Calculated properties

Calculations on Mg-site Au in Mg3CdTe4 in P-43m (alloy with an ordered atomic arrangement) with DD-RSH-CAM yield a nearest-neighbor Au-Te distance (charge state +3) of 2.58 Å, an Au displacement from the ideal lattice site, charge state +3 of 0.94 Å, a nearest-neighbor Au-Te distance (charge state +1) of 2.69 Å and an Au displacement from the ideal lattice site, charge state +1 of 0.17 Å.